* bare amorphous HfO2, O atom (in OH; bonded to H, and to Hf of the surface; accepting an H bond from O) of reacted H2O (split into OH (on Hf) and H (on O)), coverage 0.84 per nm²: HSE06 ΔSCF on r²SCAN+rVV10 geometries (remark: its lab check passed, but had no case like this; one small patch, and a learned potential made the glass; other products may be lower) O 1s core-level binding energy (CLBE, from the surface's pre-adsorption vacuum level, aligned to one measured peak) 536.73 eV, ΔE_B(O 1s) relative to the substrate line 1.11 eV
* beta-Ga2O3 in C2/m, monoclinic, Va_Ga-H_i pair, Ga site with O coordination number 4 and average bond distance 1.84 Å, supercell moment 1 μB for charge -1, 0 μB for charge -2, metastable atomic arrangement for charge -1: HSE06 hybrid DFT ε(−/2−) − E_v 1.53 eV, E_c − ε(−/2−) 2.68 eV
* 2H-WSe2, N_Se-Va_Se pair, 2H polytype, at the measured lattice, charge -1, C1 symmetry, local vibrational mode: the 2nd highest of 4: r2SCAN meta-GGA (remark: the ground state's spin is unsure) fraction of the mode's kinetic energy localized on the defect's N atom 0.95, kinetic energy distribution (KED) fraction for one tungsten atom 1.99 Å from the defect's nitrogen 0.03, inclination to the c axis of the motion of the nitrogen atom in the defect 26 degrees
* amorphous indium-zinc oxide (1:2 In:Zn), Zn atom (bonded to 4 O; 3.11 Å from the defect) at interstitial H (charge -1; as a hydroxyl; nearest metals Zn at 2.2 Å, Zn at 2.4 Å, Zn at 2.5 Å, Zn at 2.5 Å and Zn at 2.6 Å): LAK on r²SCAN geometries (remark: such values missed their lab check; a learned potential made the glass; it may ionize in a larger cell; metals trap two of the electrons, and in HSE06 such forms are almost never as stable as charge +1; includes a lasting rearrangement of the glass) zinc-67 quadrupolar coupling C_Q 41.7 MHz
* (Ca, Hf) co-doped layered hexagonal AlN with 8.33% Ca and 8.33% Hf on the cation sites, layers held flat, in-plane lattice fixed to that of wurtzite (0001) at +3% biaxial strain, one Al40Ca4Hf4N48 special quasirandom structure: HSE06 on r²SCAN+rVV10 geometries (remark: this method missed its lab check) computed electronic band gap (counting any defect levels) 3.00 eV
* β-Si3N4(0001) surface with 6.0 F atoms and 6.0 NH groups per nm², etch step (*N)SiF3 + HF(g) + H2O(g) → *NH + H2O(g) + SiF4(g) (HF breaking the last Si-N back bond, with H2O as the proton's relay; once the site has reacted with 2 HF), lateral cell size: 1.50 nm²: HSE06-D3(BJ)//r²SCAN+rVV10 with a CCSD(T) cluster correction (remark: r2SCAN+rVV10 missed its lab check on barriers) ΔE‡ relative to the adsorbed reactants 1.46 eV, transition-state energy relative to the separated reactants 0.58 eV, E(TS) − E(adsorbed products) 2.07 eV
* TiB2 in P6/mmm, hexagonal, point defect Mn_B: PBEsol on r²SCAN geometries (remark: not checked against measurements; may not be converged with the cell's size) dissolution energy of Mn with elemental bulk Mn and B as reference states 6.05 eV
* free-standing α-Al2O3(11-20) slab (corundum, R-3c) with 6 cation layers, hkl for a 4.8 × 4.8 × 13.0 Å cell, surface substitution of 1 × (2 N for 3 O) per 36 Å² cell per side: PBEsol on r²SCAN+rVV10 geometries (remark: not checked against measurements) E_surf (mean of both faces, relative to the crystal and free NH3 and H2O at 0 K) 4.23 J m-2, energy with respect to corundum-structured α (R-3c) bulk and isolated gas-phase NH3 and H2O at 0 K 782.2 meV per cation, total energy change from the clean film per replacement of 3 O by 2 N, with NH3 uptake and H2O release (exothermic if negative) 4.603 eV, size of the vacuum-level shift from one face to the other 0.00 eV